First-principles data

We ran vdW-DF-cx on In₃PdIr₂ (P4/mmm) and found that its calculated band gap is 0.00 eV. We ran hybrid DFT (HSE06) on Cs2Ge2O3 (R-3m) and found that its volume is 24.1 Å³/atom. When δ-SnAu is calculated with hybrid DFT (HSE06), the lowest optical phonon at the zone centre (negative if imaginary) is 50.18 cm⁻¹. We ran hybrid DFT (HSE06) on GaSiSb (P3̄m1) (on the lattice of GaGeSb) and found that its density of states within about 0.2 eV of the Fermi level is 0.030 states/eV per atom. When ordered Mg₀.₂₅Cd₀.₂₅Zn₀.₅O (I4̄m2) (+1% biaxial strain in the (001) plane) is calculated with DFT (LDA), the volume is 10.3 Å³/atom. When ScPt2Sn (P4/mmm) is calculated with DFT-PBEsol, the energy of formation is -0.85 eV/atom. When LiNbO2 (P63/mmc) (-1% uniaxial strain along [11-20]) is calculated with DFT (r2SCAN), the static permittivity is 14.6. When unstrained CdSe (zincblende, F-43m) is measured, the zone-centre TO phonon is 169 cm⁻¹ (300 K). We ran hybrid DFT (HSE06) on zincblende CdSe (-1% biaxial strain in the (110) plane) (remark: without LO-TO splitting) and found that its top optical phonon is 166 cm-1. We ran CHGNet 0.3.0 (machine-learned potential) on VNbF₆ (I4/mmm) (+1% uniaxial strain along [110], other dimensions held) (remark: doubtful) and found that its highest zone-centre vibration of the computed cell is 447.5 cm⁻¹, its energy relative to the unstrained cell is 0.810 meV/atom and its uniaxial stress, positive in tension is 1.537 GPa. When Pt₃TeSSe₄ (P3m1) (+1% biaxial strain in the (0001) plane) is calculated with r2SCAN+D3(BJ) (remark: without LO-TO splitting), the top optical phonon is 293 cm-1. When AuPdTi (I4mm) (-1% biaxial strain in the (110) plane) is calculated with DFT-PBEsol, the volume is 15.4 Å³/atom. When LiCaAs (I4/mmm) is calculated with DFT-PBEsol, the elastic constant C33 is 95.56 GPa, the elastic constant C44 is 17.73 GPa, the Poisson's ratio (Hill average) is 0.247, the longitudinal speed of sound in a polycrystal is 5.007 km/s, the transverse speed of sound in a polycrystal is 2.903 km/s and the elastic Debye temperature is 346.5 K. In experiments on unstrained MoO3 (Pnma), the refractive index is 2.3. We ran HSE06+BSE on epsilon-MoO₃ (+1.5% biaxial strain in the (001) plane) and found that its binding energy of the lowest direct exciton is 1.396 eV, its energy of the lowest bright exciton is 3.676 eV and its refractive index at 589 nm with excitons is 2.422. We ran DFT (r2SCAN) on Cd2Zn3SSe4 (R3m) and found that its lowest optical phonon at the zone centre (negative if imaginary) is 28.17 cm⁻¹. When CaMgSn (Pnma) is calculated with DFT-PBEsol, the elastic Debye temperature is 312.0 K. When Pb₂Si₅C (Cmm2) is calculated with hybrid DFT (HSE06) (remark: doubtful: it includes the strain energy of another functional's geometry), the energy of formation is 0.58 eV/atom.